Q: What does r²SCAN+rVV10 give for interstitial gold (Au_i) in InP?
A: The distance between Au and its nearest neighbor P in the +1 charge state is 2.49 angstrom.

Q: What does HSE06 ΔSCF on r²SCAN+rVV10 geometries give for a surface Hf atom (bonded to 7 O; 3.3 Å below the surface's top heavy atom; one of 2 alike) of a-HfO2 with OH coverage of 6.7 nm⁻² (remark: its lab check passed, but had no case like this; one small patch, and a learned potential made the glass; its calibration, in a metal, may not carry over; less sure for a transition metal in a compound)?
A: The vacuum-referenced Hf 4f7/2 core-level binding energy calibrated against one experimental peak is 20.72 eV.

Task: estimate the HSE06 ΔSCF on r²SCAN geometries result for an O atom (neighbours Zn at 1.90 Å (which has 4 O), Ga at 1.95 Å (5 O), Zn at 1.98 Å (4 O), In at 2.32 Å (6 O)) in a-InGaZnO4 at a low density of 5.53 g/cm³ (pristine, quenched model 1) (remark: not checked against measurements; a learned potential made the glass).
Answer: O 1s BE shift vs. mean O BE of the defect-free film 0.38 eV

Q: What does ωB97M-V/SMD//B3LYP-D4 give for the aqueous cleavage of the Si-O bond of SiF2-O in the ring SiF2O(SiH2O) (a cluster model of strained SiO2) by F⁻ (1 M etchant, 3 more waters treated explicitly, associative channel) (remark: this method missed its lab check; rough, as its top isn't a saddle)?
A: The in vacuo electronic energy contribution to the free energy of activation at 25 °C is -30.1 kJ/mol, the continuum solvation contribution to the Gibbs energy of activation at 25 °C is 7.9 kJ/mol, the ZPE contribution to ΔG‡ at 25 °C is 8.8 kJ/mol, the ΔH‡_thermal (25 °C, excl. ZPE) is 1.4 kJ/mol and the entropy term (-TΔS) of the free energy barrier at 25 °C is 50.9 kJ/mol.

Q: What does r²SCAN+rVV10 give for the reaction Si2H6(g) → Si2H5* + H* (dissociative adsorption) at the two atoms of one dimer (bare Ge and bare Ge) on Ge(001)-(2×1) with all other surface sites capped by H (2.56 nm² simulation cell) (remark: this method missed its lab check on barriers)?
A: The activation barrier relative to the adsorbed state is 0.47 eV, the transition state energy with respect to the isolated reactants is -0.01 eV, the reverse barrier is 1.78 eV and the overall reaction barrier, maximum energy rise from any state to a subsequent state is 0.47 eV.

Task: estimate the hybrid DFT (HSE06) result for molybdenum incorporated on the arsenic sublattice (Mo_As) in monoclinic As2Se3 (P21/c, #14) (4e position, CN = 3 (Se), average neighbour distance 2.43 Å) (remark: a lower state may be missing; a charge may not be stable).
Answer: highest thermodynamically stable charge state 2 e

Q: What does a collision-limit estimate on CCSD(T)//PBE0-D3(BJ) give for the gas-phase reaction In(NMe2)(OH)2 → In(OH)2 + NMe2 (remark: not checked against measurements)?
A: The log10(k∞,max/s⁻¹) at 200 °C is -6.5, the log10(k∞,max/s⁻¹) at 300 °C is -2.1 and the log10(k∞,max/s⁻¹) at 400 °C is 1.1.

Task: estimate the DFT (r2SCAN) result for Si at the (21-31) twin interface of hcp Ru (one solute per 0.93 nm² of GB, occupying the Ru site that is most compressed) (remark: this method missed its lab check).
Answer: solute segregation energy, referenced to a substitutional site in bulk Ru (negative values favour segregation) -0.30 eV

Q: What does PBEsol on rescaled r²SCAN geometries give for one additional O atom incorporated in an amorphous Ru72B28 matrix (in one cell, at the most stable site, with nearby atoms B 1.40, B 1.44, Ru 2.03 Å away, without zero-point energy) (remark: not checked against measurements; a learned potential made the glass)?
A: The solution energy per atom at the most stable site relative to triplet O2 gas is -0.78 eV.

Q: What does r²SCAN+rVV10 give for Pca2₁ ZrO2 with 3.12% Ba on cation sites, compensated by vacancies on 1.56% of O sites ((111)-oriented film at -1% epitaxial strain, biaxial, one Zr31BaO63 special quasirandom structure, uniform switching in which polar layers become spacers and vice versa) (remark: not checked against measurements)?
A: The barrier height for polarization switching is 53.8 meV per formula unit, the E_reversed − E_initial (dopants fixed in place) is 36.6 meV per formula unit, the spontaneous polarization P_s (half the switched charge along c) is 50.4 μC cm⁻² and the P_s (⊥ film plane) is 29.7 μC cm⁻².

Task: estimate the DFT (r2SCAN) result for an O atom (bonded to 1 In and 3 Zn; 3.91 Å from the defect) at interstitial H (charge +1; as a hydroxyl; nearest metals Zn at 2.5 Å, Zn at 2.5 Å, Zn at 2.5 Å, Zn at 2.6 Å and Zn at 2.7 Å) in non-crystalline In-Zn oxide of metal composition In:Zn = 1:5 (remark: not checked against measurements; a learned potential made the glass; without the cell's charged background, about 0.2 eV higher per unit of positive charge; with the core hole its sign may differ).
Answer: O 1s binding energy shift in the initial-state approximation, relative to the O mean in the pristine film 0.12 eV and initial-state O 1s core-level shift (CLS) from the same atom's binding energy in the pristine structure 0.11 eV

Q: What does RPBE ΔSCF on r²SCAN+rVV10 geometries give for a surface Ti atom (bonded to 2 H and 8 Si, and to C of the adsorbate; level with the adsorbate-free surface's top heavy atom) beside reacted Sn(NMe2)4 (split into C2H6NSn (on Si and Ti), 2 × C2H6N (on Ti) and C2H6N (on Si)) on bare C54-phase TiSi2(001) (at a coverage of 0.64/nm²) (remark: its lab check passed, but had no case like this; the thin slab distorts; the surface is metastable, as it has a lower form; its calibration, in a metal, may not carry over; other products may be lower)?
A: The Ti 2p3/2 BE (vs. E_F, one-point calibration to experiment) is 453.85 eV.

Task: estimate the HSE06-D3(BJ) on r²SCAN+rVV10 geometries result for free-standing monolayer h-BN with a single N vacancy (in a periodic sheet of 71 atoms).
Answer: total magnetic moment 1 μB and theoretical gap between the filled and empty levels at Γ 1.85 eV

Task: estimate the rev-vdW-DF2 on r²SCAN+rVV10 geometries result for one K atom on free-standing pristine monolayer 1T-PtSe2 (remark: the same calculation in r2SCAN+rVV10 missed its lab check; may not be converged).
Answer: E_TS (through-sheet penetration, free atom = 0) 2.63 eV

Q: What does PBEsol ΔSCF on r²SCAN+rVV10 geometries give for a Ga atom (bonded to Cl, and to O of the surface) of intact adsorbed GaCl on hydroxylated (0001) surface of α-Al2O3 with a bridging OH density of 15.3 nm⁻² (at a coverage of 0.73/nm²) (remark: its lab check passed, but had no case like this; partly dissociated, with a bond stretched by over 18%; its calibration, in a metal, may not carry over)?
A: The Ga 2p3/2 XPS peak position on a binding-energy scale zeroed at the adsorbate-free surface's vacuum level and calibrated with one measured line is 1121.52 eV.

Q: What does rev-vdW-DF2//r²SCAN+rVV10 give for the removal of one surface atom as TiF4(g) on TiN(111), with a full layer of O in the places of the next N, after adsorbing 9.7 F per nm² (in-plane supercell area: 0.93 nm2) (remark: not checked against measurements; a rebuilt layer, which a real surface needn't reach; an upper bound)?
A: The energy cost of removal at the easiest site found, with any ligands abstracted from the surface is 1.73 eV.

Q: What does rev-vdW-DF2 give for the band of the bend of H bonded to Ge and Si (the higher in wavenumber of 2 such; one mode per cell) at the reacting site after the step H* + H* → H2(g) (with both atoms from the first of two neighbouring top atoms that aren't dimerised (SiH-H and GeH-H); each site atom also has an outer H) on H-covered Si(001)-2×1 (2.4 nm² cell) (remark: not checked against measurements; the product may have lower forms)?
A: The IR intensity per cell from the dynamic dipole normal to the surface is 0.0 km/mol.

Q: What does r²SCAN-D4//ωB97X-D3(BJ) give for the gas-phase dissociative electron attachment e⁻ + Fe(PF3)3 → Fe(PF3)2 + PF3⁻ (remark: not checked against measurements)?
A: The 0 K thermochemical threshold energy is 2.01 eV.

Task: estimate the TASK on r²SCAN geometries result for 4H-SiC (P63mc) with Sn on 1.56% of the C sites (7.6×10²⁰ cm⁻³) (periodic array of neutral dopants, site beside 4 Si (hexagonal), at the undoped r2SCAN lattice, site symmetry 3m, no spin-orbit coupling) (remark: not checked against measurements; another form is close in energy, and other methods may prefer it).
Answer: host-band free-carrier density normalised to the dopant density 0.00

Q: What does r²SCAN+rVV10//rev-vdW-DF2 give for H loss from adsorbed cyclopentadienyl to give cyclo[CCHCHCHCH]* and H* on Co(0001) (remark: not checked against measurements)?
A: The ΔE_rxn (species adsorbed separately) is 0.69 eV.

Task: estimate the RPBE on rescaled r²SCAN geometries result for a suspended (110)-oriented film, 1.78 nm in thickness, of Mo (Im-3m, #229) (8-monolayer film, J ∥ [001], 300 K) (remark: not checked against measurements).
Answer: ballistic conductance per unit width for a Fermi level shift of -0.2 eV 30.6 G₀/nm, ballistic conductance per unit width for a Fermi level shift of -0.1 eV 30.7 G₀/nm, ballistic conductance per unit width for a Fermi level shift of +0.1 eV 31.6 G₀/nm and ballistic conductance per unit width for a Fermi level shift of +0.2 eV 33.1 G₀/nm

Q: What does PBEsol ΔSCF on r²SCAN+rVV10 geometries give for an N atom (in C7H20HfN3; bonded to 2 C and Hf; one of 2 alike) of the adsorbed product of the step O-Hf(NEtMe)3* + MeNH2 → O-Hf(NHMe)(NEtMe)2* + HNEtMe (earlier: Hf(NEtMe)4 binds at O-H and loses NEtMe as HNEtMe) on α-cristobalite SiO2(101) with 4.9 single silanols per nm² (coverage 0.61 per nm²) (remark: not checked against measurements; the product may have lower forms)?
A: The N 1s binding energy shift vs. N bound to 2 C and Hf in gaseous TEMAH is 0.04 eV.

Q: What does scalar-relativistic r²SCAN give for an isolated neutral Cu–Rb atom pair (lowest-energy state found, separate α and β spatial orbitals)?
A: The ⟨S²⟩ at 2 Å is 0.00, the ⟨S²⟩ at 2.2 Å is 0.00 and the ⟨S²⟩ at 2.4 Å is 0.00.

Task: estimate the HSE06 + Boltzmann transport with a constant mean free path result for Hf6PtAl2 (P-62m, #189) (r2SCAN-relaxed structure) (remark: the same calculation in r2SCAN missed its lab check; so anisotropic that a polycrystal's value can lie far from the mean).
Answer: Hall carrier density at 295 K from the absolute value of the average Hall coefficient 1.58 ×10²² cm⁻³ and μ_Hall/ℓ (T = 295 K, MFP ℓ in nm) 2.67 cm² V⁻¹ s⁻¹